According to r2SCAN, the Sn<sub>Ba</sub> defect in rhombohedral barium titanate has a shortest Sn–O bond length, q = +2 of 2.04 angstrom and a Sn off-site displacement, q = +2 of 0.87 angstrom.